PBEsol on r²SCAN geometries gives Ir interstitial in a-Ta36Si14N50 (relaxed from the largest voids, mean over sites) (remark: not checked against measurements; a learned potential made the glass; the glass settled further at some sites; an estimate, as the glass settled further at some sites) a solution energy (against bulk Ir) of 0.33 eV.
vdW-DF2 gives SiH3(NiPr2) on bare TiN(111) (Ti termination) (coverage 1.08 per nm², intact) (remark: the same calculation in r2SCAN+rVV10 missed its lab check; at best metastable, as a reacted form is lower in r2SCAN+rVV10) an adsorption energy (negative if bound) of -1.81 eV.
vdW-DF2 predicts that the TiF4/cubic TaN(100) adsorption system (bare surface, distorted) (coverage 0.65 per nm², intact) (remark: the thin slab distorts; the surface is metastable, as it has a lower form) has a shortest bond from adsorbate Ti to surface N of 2.01 Å.
PBEsol on HSE06 geometries predicts that a Sc-for-Hf substitution complexed with a Nb-for-Hf substitution in monoclinic hafnia (space group P2_1/c) (charge -1, spin 1/2, about C1 symmetry, nucleus: Hf with 7 O at 2.05 to 2.25 Å, 3.4 Å from the atom with the most spin) has a net spin on the atom (in its Voronoi cell) of 0.013 electrons.
PBEsol on r²SCAN+rVV10 geometries gives a free-standing (101) film of 6 cation layers cut from anatase (I41/amd) TiO2 (2×1 cell, bare, doped with 1 La for Ti and 1 interstitial H per 39 Å² cell, dopants in the outermost cation layer) (remark: the same calculation in r2SCAN+rVV10 missed its lab check) a segregation energy from the film's middle (negative if favorable) of -1.231 eV per La.
r²SCAN on HSE06 geometries gives a P-for-N substitution complexed with a F-for-N substitution in wurtzite gallium(III) nitride (space group P6_3mc) (charge +1, spin 1/2, about C1 symmetry, nucleus: Ga with 2 N at 1.92 Å and 1 P at 2.23 Å, with the most spin) (remark: this charge is never the stable one) a quadrupole coupling eQVzz/h of ⁶⁹Ga of 38.7 MHz and a net spin on the atom (in its Voronoi cell) of 0.313 electrons.
CCSD(T)//ωB97X-D3(BJ) predicts that gaseous MoCl(NCMe)2 (name: bis(acetonitrile)chloromolybdenum) (remark: not checked against measurements; a large triples correction) has an adiabatic ionization energy (the cation is rearranged) of 6.75 eV.
RPBE on rescaled r²SCAN geometries gives a free-standing 0.83 nm thick (110) film of hafnium disilicide (HfSi2) (space group Cmcm) (14 atomic layers, both faces Si-terminated and cut 0.38 Å above the next Si layer, 300 K, current along [1-10]) (remark: not checked against measurements) a ballistic conductance per width (Fermi level shifted by -0.2 eV) of 4.18 G₀/nm, a ballistic conductance per width (Fermi level shifted by -0.1 eV) of 3.71 G₀/nm, a ballistic conductance per width (Fermi level shifted by +0.1 eV) of 2.16 G₀/nm and a ballistic conductance per width (Fermi level shifted by +0.2 eV) of 2.37 G₀/nm.
r²SCAN+rVV10//rev-vdW-DF2 gives SiH3Cl adsorbed on Ni/Si-terminated NiSi(111) precovered with 6.9 Cl per nm² (1.16 nm² cell) (remark: the same calculation in rev-vdW-DF2 missed its lab check on clean surfaces) an adsorption energy (negative if bound) of -0.34 eV and a change in adsorption energy from the clean surface (positive if weaker) of 0.03 eV.
r²SCAN + T-matrix and Boltzmann transport predicts that Mn on In's site in bixbyite In2O3 (space group Ia-3) (C2-symmetric In site, charge +2, 2 unpaired electrons, no free-carrier scattering, 1e20 defects/cm³) (remark: this method missed its lab check on dopants that give free carriers; the defect's scattering is probably a little low; leaves out scattering by the defect's spin or reorientation; sensitive to a small gap between the defect's levels) has a lattice thermal conductivity at 200 K of 18.9 W/(m K), a lattice thermal conductivity at 400 K of 8.77 W/(m K) and a lattice thermal conductivity at 600 K of 5.96 W/(m K).
r²SCAN ΔSCF on r²SCAN+rVV10 geometries predicts that a surface Al atom (bonded to 5 O; 1.6 Å below the adsorbate-free surface's top heavy atom; one of 2 alike) beside intact adsorbed WOCl4 on pristine α-Al2O3(0001) (coverage 0.73 per nm²) (remark: its lab check passed, but had no case like this; partly dissociated, with a bond stretched by over 18%; its calibration, in a metal, may not carry over; at best metastable, as a reacted form is lower; a bond of the surface opens) has a core-level Al 2p3/2 binding energy (from the vacuum level of the adsorbate-free surface, calibrated to one measured line) of 78.70 eV.
r²SCAN+rVV10 gives the etch step (*Ge)3Ge(CH3) + H2O(g) → (*Ge)2Ge(CH3)(OH) + *GeH (H2O breaking the Ge-Ge back bond) on (111) surface of germanium with every outermost atom terminated by a single hydrogen atom (1.25 nm² cell) (remark: this method missed its lab check on barriers) an activation barrier (from the adsorbed state) of 2.07 eV, a transition-state energy (relative to the separated reactants) of 1.94 eV, a reverse barrier of 0.99 eV and an overall barrier (largest rise from any state to a later one) of 2.07 eV.
rev-vdW-DF2 gives Rh in place of one Al atom 5.4 Å below the Al-terminated Al3Ti(110) surface (remark: this method missed its lab check on pure metals) a substitution energy (Rh taken from solid Rh, Al returned to solid Al) of -0.27 eV.
rev-vdW-DF2//r²SCAN+rVV10 predicts that NO adsorbed on fluorinated β-Ga2O3(010) with 2.9 terminal and 8.7 bridging F per nm² (coverage 0.73 per nm², intact) (remark: not checked against measurements; the surface is metastable, as it has a lower form) has an adsorption energy (negative if bound) of -0.65 eV.
PBEsol on rescaled r²SCAN geometries predicts that cleavage through a sheet of Ta on Mo sites in the (100) plane of molybdenum (Mo) (space group Im-3m) (2.52 Ta per nm² or 1 per 4 primitive cells of the plane, neutral cell, cut between atomic planes 1.58 Å apart) (remark: not checked against measurements; may be of another magnetic state) has a change in the rigid work of separation per Ta atom (from the pure crystal's) of 0.11 eV, a peak traction (in rigid separation, estimated at r2SCAN's peak opening) of 42.4 GPa and a relative change in the peak traction (from the pure crystal's, estimated at r2SCAN's peak opening) of 0.5 %.
r²SCAN+rVV10 gives a free-standing (0001) film of 6 cation layers cut from wurtzite (P63mc) ZnO (2×2 cell, with 4 × (OH⁻ added on the positive face and H⁺ added on the negative face) per 36 Å² cell) (remark: not checked against measurements; unsure, as the film's gap is nearly or fully closed in r2SCAN+rVV10; without spin, though a triplet is lower in r2SCAN+rVV10; includes the effect of the field from its faces' net charge; the bare film is only metastable) an energy change from the bare film (per pair of charges put on the faces, taking up H2O, negative if favorable) of -0.855 eV.
PBEsol ΔSCF on r²SCAN+rVV10 geometries gives a Ti atom (bonded to 4 O, and to Rh of the surface) of intact adsorbed Ti(OMe)4 on bare Rh(111) surface (coverage 1.01 per nm²) (remark: not checked against measurements; less sure for a transition metal in a compound) a core-level Ti 2p3/2 binding-energy shift (relative to Ti bonded to 4 O in gaseous Ti(OMe)4, after adding the adsorbate-free surface's work function) of -1.77 eV.
PW6B95-D3(BJ)//ωB97X-D3(BJ) gives the protonolysis reaction Ta(CH3)3Cl2(g) + CH3OH(g) → Ta(CH3O)(CH3)2Cl2(g) + CH4(g) (remark: the same calculation in ωB97M-V missed its lab check on activation energies) an activation enthalpy at 298 K (from separated reactants, singlet path) of 29.4 kJ/mol.
r2SCAN gives C on Si's site at the Si core of the basal 90° Shockley partial in silicon carbide (SiC) (space group P6_3mc) (4H polytype, Burgers vector 1/3⟨1-100⟩, line along ⟨11-20⟩, glide plane (0001), core structure: glide set, with the single-period reconstruction, one defect per 12.3 Å of line) a distance from C to its nearest atom (at the core, charge 0) of 1.61 Å, a Löwdin charge of C (at the core, charge 0) of -0.14 e, a distance of its best site from the core's centre (charge 0) of 1.3 Å and an excess Voronoi volume of its best site in the clean core (charge 0) of 10.5 %.
PBEsol on r²SCAN+rVV10 geometries predicts that a shorted capacitor of wurtzite AlN (0001) between Ti-ended TiN(111) electrodes (8 cation planes thick, rock-salt TiN strained to fit the film, abrupt single-domain model, with 1/3 N added for each outermost cation at its top interface, polarized toward the top interface) (remark: the same calculation in HSE06 missed its lab check) has an electron barrier (interface that the polarization points away from) of 1.81 eV, an electron barrier (interface that the polarization points toward) of 2.61 eV, a hole barrier (interface that the polarization points away from) of 2.44 eV and a hole barrier (interface that the polarization points toward) of 1.64 eV.
r²SCAN+rVV10//rev-vdW-DF2 predicts that the reaction 7/2 [Al(N(CH3)2)3]2(g) + ZrF4(g) → ZrAl3(s) + 4 AlF(g) + 21 CH3NCH2(g) + 21/2 H2(g) (remark: this method missed its lab check, putting depositions too far uphill) has an electronic reaction energy of 46.93 eV, a reaction free energy with each gas at 1 bar (200 °C) of 19.66 eV, a reaction free energy with each gas at 1 bar (300 °C) of 14.84 eV and a reaction free energy with each gas at 1 bar (400 °C) of 10.01 eV.
harmonic transition-state theory on optB88-vdW//rev-vdW-DF2 gives CH3OH* dissociating to CH3* + OH* on Ir(211) carrying 1.6 preadsorbed (EtCp) per square nanometre (1.82 nm² cell) (remark: the same calculation in rev-vdW-DF2 missed its lab check on clean surfaces' barriers) a log10 of the forward rate constant in s⁻¹ (200 °C) of -0.8, a log10 of the forward rate constant in s⁻¹ (300 °C) of 1.5, a log10 of the forward rate constant in s⁻¹ (400 °C) of 3.2, a log10 of the backward rate constant in s⁻¹ (300 °C, per site at unit coverages) of -8.4 and a log10 of the reaction probability per collision from the gas (300 °C, if the layer doesn't block it) of -8.0.
ωB97X-D3(BJ) predicts that TS(Al(CH3)2Cl + Si2Cl6 → Al(SiCl3)(CH3)Cl + SiCl3CH3, gas-phase silylation) (singlet path) has a magnitude of the imaginary frequency of 123 cm-1, a Al-Cl distance (additional bond between the two reactants) of 2.38 Å, a Al-Cl Mayer bond order (additional bond between the two reactants) of 0.51 and a total Hirshfeld charge on the first reactant's atoms of 0.00 e.
HSE06 on r²SCAN geometries gives an O atom (bonded to 1 In and 2 Ga; 3.04 Å from the defect) at an O vacancy (charge 0; the missing O was bonded to 2 In and 2 Ga; nearest metals In at 1.8 Å, Ga at 2.1 Å, Ga at 2.1 Å, In at 2.6 Å and Ga at 3.3 Å) in non-crystalline In-Ga oxide of metal composition In:Ga = 1:2 (remark: such values missed their lab check; a learned potential made the glass) a quadrupole coupling C_Q of ¹⁷O of 5.57 MHz.